crystal  system  functional  remark  result
interstitial O at the coincidence interface of Si-terminated CoSi2(111) with β-Si3N4(0001)  one solute atom per 0.49 nm², with Si3N4 strained -1.2% and -1.2% to fit a 4:1 surface-cell match at 0° rotation  r2SCAN  not checked against measurements; an idealized interface, with no sites tried inside the Si3N4  lowest segregation energy relative to an interstitial site in bulk CoSi2 (negative = favored) -2.36 eV
B in an interstitial site at the Si-terminated CoSi2(111)–Ru(0001) coincidence boundary  one impurity atom per 0.86 nm², near-coincidence match of 7:13 surface cells, in-plane rotation 5.2°, misfit accommodated by straining the ruthenium 2% and 2%  r2SCAN  not checked against measurements; an idealized interface, with no sites tried inside the Ru  lowest segregation energy relative to an interstitial site in bulk CoSi2 (negative = favored) -2.73 eV
interstitial F at the coincidence interface of Si-terminated CoSi2(111) with N-terminated WC-type TaN(0001)  most stable interstitial site, one solute atom per 0.86 nm², matched at 7:12 surface cells, rotated by 10.9°, TaN strained by -2.2% and -2.2%  r2SCAN  not checked against measurements; an idealized interface, with no sites tried inside the TaN; a lower structure may exist; the clean interface may be only metastable  E_seg relative to a bulk CoSi2 interstitial site (negative = bound) -1.95 eV
F (interstitial) at the CoSi2/3C-SiC coincidence interface ((111)∥(111), both Si-terminated)  most stable interstitial site, 1.10 nm² per solute atom, 9:13 coincidence of surface unit cells, 13.9° in-plane rotation, strain in SiC of 1.5% and 1.5%  r2SCAN  not checked against measurements; an idealized interface, with no sites tried inside the SiC  E_seg relative to a bulk CoSi2 interstitial site (negative = bound) -3.08 eV
interstitial B at the coincidence interface of Si-terminated CoSi2(111) with two sheets of graphene  one solute per 1.10 nm² of interface, 3:7 surface-cell match, rotation angle 10.9°, graphene under 0.1% and 0.1% in-plane strain  rev-vdW-DF2  not checked against measurements; an idealized interface, with no sites tried inside the graphene  lowest segregation energy relative to an interstitial site in bulk CoSi2 (negative = favored) -1.53 eV